Computed values

wurtzite gallium nitride in P6₃mc, (Ca(Ga)–Fe(Ga)) defect complex, lowest formation energy configuration for each q
functional: r2SCAN
remark: not checked against measurements
relaxation volume of the defect with charge -1, electron chemical potential at the VBM: 11.7 Å³
charge-state -1 relaxation volume, Fermi level pinned to the conduction band edge: 6.0 Å³
rate of change of the formation energy with equibiaxial tensile strain in (001), charge -1, Fermi level at the top of the valence band: -240 meV/%
lowest slope of formation energy vs. tensile strain among defect orientations, uniaxial stress along [100], charge -1, Fermi level at the valence band maximum: -83 meV/%
upper limit over orientations of the formation energy vs. tensile strain slope, uniaxial stress along [100], charge -1, Fermi energy at the valence band edge: -77 meV/%